PBEsol predicts that ThCr2Si2-type BaRu2As2 [I4/mmm] has a DOS within ~0.2 eV of EF of 0.361 states/eV per atom.
r2SCAN+rVV10 gives Ta2NbC3 [P-6m2] (on the lattice of Ta2NbN3) a DOS within ~0.2 eV of EF of 0.709 states/eV per atom.